Calculated properties

formula  system  method  remark  harm. freq. [cm^-1]
α-cristobalite SiO2(101) with 4.9 single silanols per nm²  band of the Si-O stretch of OH bonded to Ru and Si (one mode per cell) at the reacting site after the step O-Ru(C5H5)* + HCOOH → O-Ru(O2CH)* + CpH (earlier: RuCp2 binds at O-H and loses Cp as CpH), 1.6 nm² cell  rev-vdW-DF2  such values missed their lab check in r2SCAN+rVV10; the product may have lower forms; less sure, as it couples to atoms that were held  783